Relaxed structures from a DFT study of these cases:
- atomic S on the Ni-terminated δ-Ni2Si(100) surface; axes b < a < c, 1.9 S atoms/nm²
- subsurface interstitial S under the Ni-terminated δ-Ni2Si(100) surface; axes b < a < c, 1.9 S atoms/nm²

They can include metastable forms, forms that only their symmetry keeps from distorting, and reference structures, such as a clean host or a free molecule. Many lattices were held, and may come from another functional. Learned potentials proposed many of the starting structures, and made any amorphous part.

A slab (40 Ni, 1 S and 20 Si atoms), relaxed in rev-vdW-DF2 with the first 24 atoms held:
61
Lattice="7.9554 0 0 -3.4654 6.5672 0 0 0 25.6" pbc="T T F"
Ni 0.833 1.489 5.5
Ni -0.9 4.773 5.5
Ni 3.056 2.662 6.145
Ni 1.323 5.945 6.145
Si 6.811 0.446 6.372
Si 5.078 3.729 6.372
Si 2.833 0.446 6.732
Si 1.101 3.729 6.732
Ni -0.922 2.662 6.958
Ni -2.655 5.945 6.958
Ni 4.811 1.489 7.603
Ni 3.078 4.773 7.603
Ni 1.412 1.794 8.006
Ni -0.321 5.078 8.006
Ni 7.145 0.622 8.652
Ni 5.412 3.905 8.652
Si 3.39 2.838 8.878
Si 1.657 6.122 8.878
Si -0.588 2.838 9.238
Si -2.321 6.122 9.238
Ni 3.167 0.622 9.464
Ni 1.434 3.905 9.464
Ni 5.39 1.794 10.109
Ni 3.657 5.078 10.109
Ni 0.831 1.488 10.529
Ni -0.904 4.771 10.528
Ni 3.057 2.662 11.141
Ni 1.324 5.946 11.15
Si 6.818 0.449 11.37
Si 5.086 3.733 11.377
Si 2.829 0.447 11.746
Si 1.1 3.724 11.746
Ni -0.911 2.664 12.007
Ni -2.647 5.953 12.007
Ni 4.801 1.499 12.59
Ni 3.081 4.758 12.59
Ni 1.404 1.79 13.044
Ni -0.332 5.072 13.028
Ni 7.147 0.623 13.633
Ni 5.425 3.911 13.639
Si 1.661 6.124 13.844
Si 3.416 2.852 13.913
Si -0.622 2.826 14.315
Si -2.349 6.099 14.315
Ni 3.143 0.62 14.447
Ni 1.419 3.887 14.447
Ni 5.365 1.782 15.068
Ni 3.634 5.063 15.068
Ni 0.843 1.493 15.594
Ni -0.817 4.815 15.569
Ni 1.318 5.942 16.045
Ni 3.013 2.639 16.144
Si 6.795 0.436 16.589
Si 4.928 3.649 16.733
Si 2.789 0.438 16.751
Ni -0.987 2.688 16.753
Si 1.069 3.695 16.751
Ni -2.669 5.876 16.753
Ni 4.753 1.385 17.501
Ni 2.96 4.783 17.501
S 2.408 6.517 18.689

A slab (40 Ni, 1 S and 20 Si atoms), relaxed in rev-vdW-DF2 with the first 24 atoms held:
61
Lattice="7.9554 0 0 -3.4654 6.5672 0 0 0 25.6" pbc="T T F"
Ni 0.833 1.489 5.5
Ni -0.9 4.773 5.5
Ni 3.056 2.662 6.145
Ni 1.323 5.945 6.145
Si 6.811 0.446 6.372
Si 5.078 3.729 6.372
Si 2.833 0.446 6.732
Si 1.101 3.729 6.732
Ni -0.922 2.662 6.958
Ni -2.655 5.945 6.958
Ni 4.811 1.489 7.603
Ni 3.078 4.773 7.603
Ni 1.412 1.794 8.006
Ni -0.321 5.078 8.006
Ni 7.145 0.622 8.652
Ni 5.412 3.905 8.652
Si 3.39 2.838 8.878
Si 1.657 6.122 8.878
Si -0.588 2.838 9.238
Si -2.321 6.122 9.238
Ni 3.167 0.622 9.464
Ni 1.434 3.905 9.464
Ni 5.39 1.794 10.109
Ni 3.657 5.078 10.109
Ni 0.825 1.489 10.528
Ni -0.899 4.772 10.527
Ni 3.056 2.663 11.144
Ni 1.323 5.945 11.146
Si 6.813 0.449 11.395
Si 5.088 3.734 11.357
Si 2.832 0.444 11.752
Si 1.101 3.727 11.751
Ni -0.91 2.664 12.014
Ni -2.649 5.957 11.998
Ni 4.806 1.486 12.58
Ni 3.076 4.779 12.591
Ni 1.402 1.79 13.029
Ni -0.332 5.06 13.037
Ni 5.411 3.91 13.597
Ni 7.141 0.628 13.679
Si 3.399 2.845 13.89
Si 1.668 6.127 13.869
Si -0.619 2.846 14.329
Si -2.352 6.107 14.298
Ni 3.142 0.605 14.439
Ni 1.426 3.893 14.446
Ni 5.324 1.814 15.025
Ni 3.7 5.032 15.095
Ni 0.908 1.484 15.557
Ni -0.992 4.788 15.598
Ni 3.032 2.703 16.131
Ni 1.202 5.882 16.06
Si 6.671 0.397 16.5
Ni -0.945 2.602 16.717
Si 2.78 0.463 16.776
Si 1.033 3.723 16.774
Si 5.017 3.676 16.837
Ni -2.733 6.027 16.978
Ni 4.778 1.413 17.368
Ni 2.917 4.87 17.492
S 4.718 4.754 18.745

A slab (40 Ni, 1 S and 20 Si atoms), relaxed in rev-vdW-DF2 with the first 24 atoms held:
61
Lattice="7.9554 0 0 -3.4654 6.5672 0 0 0 25.6" pbc="T T F"
Ni 0.833 1.489 5.5
Ni -0.9 4.773 5.5
Ni 3.056 2.662 6.145
Ni 1.323 5.945 6.145
Si 6.811 0.446 6.372
Si 5.078 3.729 6.372
Si 2.833 0.446 6.732
Si 1.101 3.729 6.732
Ni -0.922 2.662 6.958
Ni -2.655 5.945 6.958
Ni 4.811 1.489 7.603
Ni 3.078 4.773 7.603
Ni 1.412 1.794 8.006
Ni -0.321 5.078 8.006
Ni 7.145 0.622 8.652
Ni 5.412 3.905 8.652
Si 3.39 2.838 8.878
Si 1.657 6.122 8.878
Si -0.588 2.838 9.238
Si -2.321 6.122 9.238
Ni 3.167 0.622 9.464
Ni 1.434 3.905 9.464
Ni 5.39 1.794 10.109
Ni 3.657 5.078 10.109
Ni 0.825 1.485 10.537
Ni -0.92 4.762 10.531
Ni 3.051 2.659 11.095
Ni 1.324 5.946 11.167
Si 6.809 0.444 11.376
Si 5.067 3.724 11.432
Si 2.832 0.452 11.75
Si 1.105 3.724 11.75
Ni -0.919 2.664 12.016
Ni -2.65 5.947 12.016
Ni 4.754 1.557 12.596
Ni 3.102 4.688 12.595
Ni 1.467 1.824 13.034
Ni -0.375 5.05 13.008
Ni 7.201 0.651 13.609
Ni 5.396 3.897 13.719
Si 1.715 6.152 13.797
Si -0.574 2.808 14.32
Si 3.379 2.833 14.251
Si -2.338 6.151 14.321
Ni 3.2 0.566 14.399
Ni 1.407 3.964 14.4
Ni 5.402 1.723 15.031
Ni 3.605 5.128 15.031
Ni 1.151 1.658 15.551
Ni -0.854 4.797 15.577
Ni 1.337 5.953 16.076
Si 5.089 3.735 16.395
Si 2.86 0.373 16.684
Ni -0.89 2.559 16.699
Si 1.055 3.793 16.683
Ni -2.722 6.03 16.699
Si 6.648 0.36 16.805
Ni 4.705 1.614 17.418
Ni 3.122 4.616 17.418
Ni 2.268 2.247 17.757
S 3.946 3.132 18.766

A slab (40 Ni, 1 S and 20 Si atoms), relaxed in rev-vdW-DF2 with the first 24 atoms held:
61
Lattice="7.9554 0 0 -3.4654 6.5672 0 0 0 25.6" pbc="T T F"
Ni 0.833 1.489 5.5
Ni -0.9 4.773 5.5
Ni 3.056 2.662 6.145
Ni 1.323 5.945 6.145
Si 6.811 0.446 6.372
Si 5.078 3.729 6.372
Si 2.833 0.446 6.732
Si 1.101 3.729 6.732
Ni -0.922 2.662 6.958
Ni -2.655 5.945 6.958
Ni 4.811 1.489 7.603
Ni 3.078 4.773 7.603
Ni 1.412 1.794 8.006
Ni -0.321 5.078 8.006
Ni 7.145 0.622 8.652
Ni 5.412 3.905 8.652
Si 3.39 2.838 8.878
Si 1.657 6.122 8.878
Si -0.588 2.838 9.238
Si -2.321 6.122 9.238
Ni 3.167 0.622 9.464
Ni 1.434 3.905 9.464
Ni 5.39 1.794 10.109
Ni 3.657 5.078 10.109
Ni 0.823 1.483 10.533
Ni -0.904 4.771 10.531
Ni 3.06 2.664 11.145
Ni 1.324 5.946 11.137
Si 6.816 0.448 11.391
Si 5.085 3.733 11.372
Si 2.833 0.438 11.747
Si 1.093 3.733 11.747
Ni -0.917 2.669 12.017
Ni -2.646 5.946 12.017
Ni 4.809 1.474 12.592
Ni 3.064 4.78 12.592
Ni 1.412 1.795 12.996
Ni -0.35 5.062 13.038
Ni 5.407 3.903 13.626
Ni 7.147 0.623 13.658
Si 3.369 2.828 13.914
Si 1.694 6.142 13.936
Ni 3.147 0.572 14.433
Si -0.66 2.802 14.358
Ni 1.381 3.918 14.434
Si -2.392 6.083 14.357
Ni 5.27 1.838 15.05
Ni 3.625 4.956 15.05
Ni 0.951 1.551 15.4
Ni -1.007 4.717 15.704
Ni 2.996 2.632 16.182
Ni 1.353 5.962 16.18
Si 2.791 0.338 16.717
Si 5.047 3.713 16.719
Si 0.987 3.757 16.718
Ni -0.91 2.331 16.833
Ni -2.922 6.144 16.834
Ni 4.73 1.503 17.437
Ni 3.043 4.7 17.437
S 6.457 0.26 17.695
Si 1.217 1.692 17.971

A slab (40 Ni, 1 S and 20 Si atoms), relaxed in rev-vdW-DF2 with the first 24 atoms held:
61
Lattice="7.9554 0 0 -3.4654 6.5672 0 0 0 25.6" pbc="T T F"
Ni 0.833 1.489 5.5
Ni -0.9 4.773 5.5
Ni 3.056 2.662 6.145
Ni 1.323 5.945 6.145
Si 6.811 0.446 6.372
Si 5.078 3.729 6.372
Si 2.833 0.446 6.732
Si 1.101 3.729 6.732
Ni -0.922 2.662 6.958
Ni -2.655 5.945 6.958
Ni 4.811 1.489 7.603
Ni 3.078 4.773 7.603
Ni 1.412 1.794 8.006
Ni -0.321 5.078 8.006
Ni 7.145 0.622 8.652
Ni 5.412 3.905 8.652
Si 3.39 2.838 8.878
Si 1.657 6.122 8.878
Si -0.588 2.838 9.238
Si -2.321 6.122 9.238
Ni 3.167 0.622 9.464
Ni 1.434 3.905 9.464
Ni 5.39 1.794 10.109
Ni 3.657 5.078 10.109
Ni 0.864 1.506 10.509
Ni -0.89 4.778 10.555
Ni 3.077 2.673 11.101
Si 6.807 0.444 11.199
Ni 1.359 5.964 11.192
Si 5.082 3.732 11.39
Si 2.871 0.431 11.743
Si 1.11 3.769 11.743
Ni -0.899 2.707 12.075
Ni -2.606 5.94 12.075
Ni 4.721 1.499 12.669
Ni 3.036 4.693 12.668
Ni 1.581 1.885 12.988
Ni -0.315 5.082 13.114
S -0.323 0.88 13.23
Ni 5.43 3.916 13.611
Si 1.772 6.182 14.026
Si 3.367 2.826 14.075
Ni 3.217 0.55 14.606
Si -0.685 2.985 14.63
Ni 1.403 3.988 14.606
Si -2.255 5.961 14.63
Ni 7.025 0.56 15.283
Ni 5.192 2.083 15.252
Ni 3.782 4.754 15.251
Ni 1.163 1.665 15.598
Ni -0.687 4.886 15.978
Ni 1.517 6.049 16.32
Ni 3.111 2.692 16.392
Ni -0.787 2.55 16.918
Ni -2.673 6.121 16.917
Si 2.947 0.485 16.972
Si 1.196 3.802 16.972
Si 5.233 3.812 17.052
Si 6.738 0.408 17.632
Ni 4.859 1.614 17.683
Ni 3.208 4.743 17.683

A slab (40 Ni, 1 S and 20 Si atoms), relaxed in rev-vdW-DF2 with the first 24 atoms held:
61
Lattice="7.9554 0 0 -3.4654 6.5672 0 0 0 25.6" pbc="T T F"
Ni 0.833 1.489 5.5
Ni -0.9 4.773 5.5
Ni 3.056 2.662 6.145
Ni 1.323 5.945 6.145
Si 6.811 0.446 6.372
Si 5.078 3.729 6.372
Si 2.833 0.446 6.732
Si 1.101 3.729 6.732
Ni -0.922 2.662 6.958
Ni -2.655 5.945 6.958
Ni 4.811 1.489 7.603
Ni 3.078 4.773 7.603
Ni 1.412 1.794 8.006
Ni -0.321 5.078 8.006
Ni 7.145 0.622 8.652
Ni 5.412 3.905 8.652
Si 3.39 2.838 8.878
Si 1.657 6.122 8.878
Si -0.588 2.838 9.238
Si -2.321 6.122 9.238
Ni 3.167 0.622 9.464
Ni 1.434 3.905 9.464
Ni 5.39 1.794 10.109
Ni 3.657 5.078 10.109
Ni 0.831 1.484 10.536
Ni -0.924 4.766 10.546
Ni 3.056 2.658 11.134
Ni 1.335 5.937 11.142
Si 6.811 0.455 11.329
Si 5.062 3.718 11.414
Si 2.834 0.432 11.723
Si 1.086 3.715 11.724
Ni -0.938 2.674 12.027
Ni -2.658 5.937 12.033
Ni 4.765 1.473 12.611
Ni 3.048 4.724 12.63
Ni 1.418 1.84 13.035
Ni -0.262 5.037 13.029
Ni 7.127 0.639 13.547
Ni 5.389 3.933 13.739
Si 3.382 2.8 13.949
Si 1.64 6.109 13.959
S -2.39 6.165 14.239
Si -0.594 2.809 14.351
Ni 3.073 0.547 14.527
Ni 1.434 3.891 14.561
Ni 5.413 1.651 15.055
Ni 3.64 5.331 15.12
Ni -0.892 4.806 15.57
Ni 0.62 1.29 15.705
Si 4.893 3.635 16.098
Ni 2.831 2.49 16.151
Ni 1.317 5.918 16.243
Si 2.791 0.325 16.939
Si 0.989 3.69 16.87
Si 6.717 0.361 17.003
Ni -1.085 2.717 16.967
Ni -2.651 5.706 17.186
Ni 4.705 1.607 17.478
Ni 3.131 4.539 17.459
Si 5.18 3.717 18.451

A slab (40 Ni, 1 S and 20 Si atoms), relaxed in rev-vdW-DF2 with the first 24 atoms held:
61
Lattice="7.9554 0 0 -3.4654 6.5672 0 0 0 25.6" pbc="T T F"
Ni 0.833 1.489 5.5
Ni -0.9 4.773 5.5
Ni 3.056 2.662 6.145
Ni 1.323 5.945 6.145
Si 6.811 0.446 6.372
Si 5.078 3.729 6.372
Si 2.833 0.446 6.732
Si 1.101 3.729 6.732
Ni -0.922 2.662 6.958
Ni -2.655 5.945 6.958
Ni 4.811 1.489 7.603
Ni 3.078 4.773 7.603
Ni 1.412 1.794 8.006
Ni -0.321 5.078 8.006
Ni 7.145 0.622 8.652
Ni 5.412 3.905 8.652
Si 3.39 2.838 8.878
Si 1.657 6.122 8.878
Si -0.588 2.838 9.238
Si -2.321 6.122 9.238
Ni 3.167 0.622 9.464
Ni 1.434 3.905 9.464
Ni 5.39 1.794 10.109
Ni 3.657 5.078 10.109
Ni 0.78 1.462 10.472
Ni -0.91 4.766 10.56
Ni 3.099 2.686 11.019
Ni 1.311 5.941 11.106
Si 6.693 0.386 11.49
Si 5.04 3.71 11.532
Si 2.966 0.489 11.816
Si 1.209 3.816 11.815
Ni -0.913 2.72 12.031
Ni -2.601 5.924 12.022
S 0.733 1.437 12.658
Ni 4.858 1.503 12.77
Ni 3.113 4.809 12.769
Ni -0.159 5.163 13.163
Ni 2.477 2.359 13.265
Ni 5.626 4.023 13.784
Ni 7.185 0.649 13.876
Si 1.705 6.152 14.219
Si -0.546 2.925 14.672
Si 3.854 3.089 14.708
Si -2.232 6.113 14.677
Ni 3.242 0.696 14.858
Ni 1.535 3.933 14.858
Ni 5.551 1.736 15.347
Ni 3.694 5.254 15.346
Ni -0.637 4.915 15.798
Ni 0.88 1.521 15.89
Ni 1.457 6.022 16.458
Ni 3.001 2.64 16.701
Ni -0.923 2.815 17.071
Ni -2.535 5.869 17.07
Si 2.943 0.401 17.171
Si 6.927 0.514 17.189
Si 1.121 3.855 17.171
Si 4.973 3.681 17.468
Ni 4.914 1.466 17.79
Ni 3.112 4.882 17.791

A slab (40 Ni, 1 S and 20 Si atoms), relaxed in rev-vdW-DF2 with the first 24 atoms held:
61
Lattice="7.9554 0 0 -3.4654 6.5672 0 0 0 25.6" pbc="T T F"
Ni 0.833 1.489 5.5
Ni -0.9 4.773 5.5
Ni 3.056 2.662 6.145
Ni 1.323 5.945 6.145
Si 6.811 0.446 6.372
Si 5.078 3.729 6.372
Si 2.833 0.446 6.732
Si 1.101 3.729 6.732
Ni -0.922 2.662 6.958
Ni -2.655 5.945 6.958
Ni 4.811 1.489 7.603
Ni 3.078 4.773 7.603
Ni 1.412 1.794 8.006
Ni -0.321 5.078 8.006
Ni 7.145 0.622 8.652
Ni 5.412 3.905 8.652
Si 3.39 2.838 8.878
Si 1.657 6.122 8.878
Si -0.588 2.838 9.238
Si -2.321 6.122 9.238
Ni 3.167 0.622 9.464
Ni 1.434 3.905 9.464
Ni 5.39 1.794 10.109
Ni 3.657 5.078 10.109
Ni 0.845 1.496 10.529
Ni -0.886 4.78 10.526
Ni 3.074 2.671 11.153
Ni 1.334 5.951 11.153
Si 6.819 0.45 11.358
Si 5.093 3.738 11.35
Si 2.84 0.452 11.738
Si 1.109 3.731 11.738
Ni -0.909 2.666 11.972
Ni -2.643 5.955 11.975
Ni 4.808 1.482 12.619
Ni 3.07 4.773 12.617
Ni 1.466 1.823 13.044
Ni -0.299 5.091 13.049
Ni 7.185 0.644 13.619
Ni 5.431 3.918 13.591
Si 3.42 2.856 13.947
Si 1.657 6.12 13.9
Si -0.562 2.923 14.242
Si -2.236 6.097 14.248
Ni 3.211 0.607 14.557
Ni 1.444 3.948 14.559
Ni 5.388 1.904 15.102
Ni 3.737 5.022 15.098
Ni 0.977 1.566 15.528
Ni -0.96 4.738 15.695
S 7.015 0.558 15.897
Ni 3.073 2.672 16.16
Ni 1.37 5.971 16.266
Si 2.811 0.44 16.868
Si 1.084 3.715 16.871
Si 5.098 3.738 16.904
Ni -0.897 2.5 16.964
Ni -2.774 6.054 16.955
Ni 4.696 1.563 17.587
Ni 3.077 4.638 17.585
Si 6.39 0.223 18.152
